r2SCAN meta-GGA gives an ordered alloy with Ta substituting for 1 of 16 W atoms in tungsten (W) (Im-3m, #229) (W$_{15}$Ta (Pm-3m), neutral cell, [100] uniaxial tension with lateral and shear stresses relaxed) a strain perpendicular to both the pulling direction and [010] at 1% axial extension of -0.3 %, a strain perpendicular to both the pulling direction and [010] at 2.5% axial extension of -0.6 %, a strain perpendicular to both the pulling direction and [010] at 5% axial extension of -1.3 %, a strain perpendicular to both the pulling direction and [010] at 7.5% axial extension of -2.0 %, a strain perpendicular to both the pulling direction and [010] at 10% axial extension of -2.7 % and a strain perpendicular to both the pulling direction and [010] at 12.5% axial extension of -3.5 %. r2SCAN meta-GGA gives an ordered alloy with Se on 1 of 16 Ge sites in Ge (Fd-3m) (neutral Ge15Se cell of symmetry F-43m, in tension along [111], other stresses relaxed) a strain perpendicular to both the pulling direction and [1-10] at 1% axial extension of -0.3 %, a strain perpendicular to both the pulling direction and [1-10] at 2.5% axial extension of -0.6 %, a strain perpendicular to both the pulling direction and [1-10] at 5% axial extension of -1.1 %, a strain perpendicular to both the pulling direction and [1-10] at 7.5% axial extension of -1.6 %, a strain perpendicular to both the pulling direction and [1-10] at 10% axial extension of -1.9 % and a strain perpendicular to both the pulling direction and [1-10] at 12.5% axial extension of -2.1 %. r2SCAN meta-GGA gives an ordered alloy with Rh on 1 of 16 Cu sites in Cu (Fm-3m) (neutral Cu15Rh cell of symmetry Im-3m, in tension along [110], other stresses relaxed) a strain perpendicular to both the pulling direction and [001] at 10% axial extension of 2.8 %. r2SCAN meta-GGA gives titania (TiO$_2$) (P4$_2$/mnm, #136) (rutile-type, [100] uniaxial tension, all other stress components relaxed) a lateral strain ε$_{lat}$ parallel to [010] at 1% axial extension of -0.6 %. r2SCAN meta-GGA predicts that zirconium mononitride (ZrN) (Fm-3m, #225) (under uniaxial compression along [110], all other stress components relaxed) has a strain perpendicular to both the compression axis and [001] at 12% axial shortening of 5.9 %, a strain perpendicular to both the compression axis and [001] at 14% axial shortening of 7.1 %, a strain perpendicular to both the compression axis and [001] at 16% axial shortening of 8.6 %, a strain perpendicular to both the compression axis and [001] at 18% axial shortening of 10.5 % and a strain perpendicular to both the compression axis and [001] at 20% axial shortening of 12.2 %. r2SCAN meta-GGA gives tantalum trialuminide (TaAl$_3$) (I4/mmm, #139) (D0₂₂ type, tensile loading along [100] superimposed on 8 GPa hydrostatic pressure held fixed, remaining stresses relaxed, stress and strain referred to the pressurized reference state) (remark: past the first instability in r2SCAN) a lateral strain ε$_{lat}$ parallel to [010] at 13.8% axial extension of -5.8 %, a lateral strain ε$_{lat}$ parallel to [010] at 14.5% axial extension of -6.3 %, a lateral strain ε$_{lat}$ parallel to [010] at 15% axial extension of -7.0 %, a lateral strain ε$_{lat}$ parallel to [010] at 15.3% axial extension of -7.4 %, a lateral strain ε$_{lat}$ parallel to [010] at 15.6% axial extension of -7.8 % and a lateral strain ε$_{lat}$ parallel to [010] at 16.2% axial extension of -18.0 %. r2SCAN meta-GGA gives pentamolybdenum trisilicide (Mo$_5$Si$_3$) (I4/mcm, #140) (structure type W$_5$Si$_3$, tensile axis ∥ [001], other σ$_{ij}$ = 0) a lateral strain ε$_{lat}$ parallel to [100] at 1% axial extension of -0.2 %, a lateral strain ε$_{lat}$ parallel to [100] at 2.5% axial extension of -0.6 %, a lateral strain ε$_{lat}$ parallel to [100] at 5% axial extension of -1.1 % and a lateral strain ε$_{lat}$ parallel to [100] at 7.5% axial extension of -1.6 %. r2SCAN meta-GGA predicts that an ordered alloy with Mg substituting for 1 of 8 In atoms in indium(III) phosphide (InP) (F-43m, #216) (In$_7$MgP$_8$ (F-43m), uncharged cell, stretched in the [111] direction with all other strains free to relax) has a strain perpendicular to both the pulling direction and [1-10] at 1% axial extension of -0.3 %, a strain perpendicular to both the pulling direction and [1-10] at 2.5% axial extension of -0.7 %, a strain perpendicular to both the pulling direction and [1-10] at 5% axial extension of -1.3 %, a strain perpendicular to both the pulling direction and [1-10] at 7.5% axial extension of -1.9 %, a strain perpendicular to both the pulling direction and [1-10] at 10% axial extension of -2.3 % and a strain perpendicular to both the pulling direction and [1-10] at 12.5% axial extension of -2.5 %. r2SCAN meta-GGA predicts that an ordered alloy with Sc substituting for 1 of 8 Ga atoms in gallium(III) nitride (GaN) (P6$_3$mc, #186) (hexagonal wurtzite, P3m1-symmetric Ga$_7$ScN$_8$ cell with no net charge, stretched along [0001], free of lateral and shear stress) has a strain perpendicular to both the pulling direction and [2-1-10] at 1% axial extension of -0.2 %, a strain perpendicular to both the pulling direction and [2-1-10] at 2.5% axial extension of -0.5 %, a strain perpendicular to both the pulling direction and [2-1-10] at 5% axial extension of -1.0 %, a strain perpendicular to both the pulling direction and [2-1-10] at 7.5% axial extension of -1.4 %, a strain perpendicular to both the pulling direction and [2-1-10] at 10% axial extension of -1.7 % and a strain perpendicular to both the pulling direction and [2-1-10] at 12.5% axial extension of -1.9 %. r2SCAN meta-GGA gives an ordered alloy with Rh substituting for 1 of 16 Mo atoms in molybdenum (Mo) (Im-3m, #229) (Mo$_{15}$Rh (Pm-3m), neutral cell, [100] uniaxial tension with lateral and shear stresses relaxed) a strain perpendicular to both the pulling direction and [010] at 1% axial extension of -0.3 %, a strain perpendicular to both the pulling direction and [010] at 2.5% axial extension of -0.7 %, a strain perpendicular to both the pulling direction and [010] at 5% axial extension of -1.3 %, a strain perpendicular to both the pulling direction and [010] at 7.5% axial extension of -2.0 %, a strain perpendicular to both the pulling direction and [010] at 10% axial extension of -2.8 % and a strain perpendicular to both the pulling direction and [010] at 11.2% axial extension of -3.2 %. r2SCAN meta-GGA predicts that CuI (F-43m) (in tension along [100], other stresses relaxed) (remark: past the first instability in r2SCAN) has a strain perpendicular to both the pulling direction and [010] at 60% axial extension of -10.3 %, a strain perpendicular to both the pulling direction and [010] at 62.5% axial extension of -10.3 %, a strain perpendicular to both the pulling direction and [010] at 65% axial extension of -10.3 %, a strain perpendicular to both the pulling direction and [010] at 67.5% axial extension of -10.4 % and a strain perpendicular to both the pulling direction and [010] at 70% axial extension of -10.6 %. r2SCAN meta-GGA gives GaSb (F-43m) (in tension along [210], other stresses relaxed) a strain perpendicular to both the pulling direction and [001] at 15% axial extension of -0.7 %, a strain perpendicular to both the pulling direction and [001] at 17.5% axial extension of -0.7 %, a strain perpendicular to both the pulling direction and [001] at 20% axial extension of -0.5 %, a strain perpendicular to both the pulling direction and [001] at 22.5% axial extension of -0.2 %, a strain perpendicular to both the pulling direction and [001] at 25% axial extension of -0.1 % and a strain perpendicular to both the pulling direction and [001] at 27.5% axial extension of 0.0 %.